Computed values

At the r2SCAN+rVV10 level, La in place of Ga at the 180° domain wall on (10-10) in wurtzite GaN (the zigzag inversion boundary IDB*, charge 0, one defect per 99 Å² of wall) shows a shortest bond distance around La at the energetically preferred domain-wall site of 2.27 Å, a Bader charge on La at the lowest-energy domain-wall site of 1.85 e, a minimum La bond length in the lower-energy domain of 2.28 Å and a net atomic charge of La from Bader analysis, preferred domain of 1.84 e.
At the r2SCAN+rVV10 level, paired La_Hf and V_O at the 180° DW on (010) in o-HfO2 (Pca2_1) (same sign of tetragonal distortion in both domains, no polar-layer offset, defect of charge +1 at fractional coordinates (0, 0, 0) and (-0.25, -0.25, 0.25) of the paraelectric parent, 3-coordinated oxygen site, wall area 53 Å² per defect) shows a shortest bond distance around La at the energetically preferred domain-wall site of 2.27 Å, a Bader charge on La at the lowest-energy domain-wall site of 2.13 e, a minimum La bond length in the lower-energy domain of 2.26 Å and a net atomic charge of La from Bader analysis, preferred domain of 2.11 e.
At the r2SCAN+rVV10 level, paired La_Zr and V_O at the 180° DW on (010) in o-ZrO2 (Pca2_1) (Pbca-type DW (tetragonal-mode reversal, no polar-layer shift), charge state +1, complex at (0, 0, 0) and (-0.25, -0.25, -0.25) of the nonpolar parent, 3-coordinate O site, 54 Å² of DW per complex) (remark: the defect changes its form as the wall passes) shows a shortest bond distance around La at the energetically preferred domain-wall site of 2.32 Å, a Bader charge on La at the lowest-energy domain-wall site of 2.15 e, a minimum La bond length in the lower-energy domain of 2.33 Å and a net atomic charge of La from Bader analysis, preferred domain of 2.15 e.
At the r2SCAN+rVV10 level, substitutional La_Hf defect at the (010) 180° domain wall of Pca2_1 Hf0.5Zr0.5O2 (with the tetragonal pattern kept and the polar layers in register, cations ordered in planes that alternate along c, at +1% biaxial strain across the polar axis, charge -1, defect at (0, 0, 0) of the non-polar parent's cell, one defect per 53 Å² of wall) shows a shortest bond distance around La at the energetically preferred domain-wall site of 2.25 Å, a Bader charge on La at the lowest-energy domain-wall site of 2.15 e, a minimum La bond length in the lower-energy domain of 2.24 Å and a net atomic charge of La from Bader analysis, preferred domain of 2.15 e.